Computed values

r2SCAN+rVV10 run on polar Pca2₁ ZrO₂ with cation-site fractions of 6.25% La and 6.25% Ta, (001) film, in-plane biaxial strain +2%, a single quasi-random Zr₂₈La₂Ta₂O₆₄ configuration finished: ECN(Ta) = 5.9, mean Ta bond length = 2.032 Å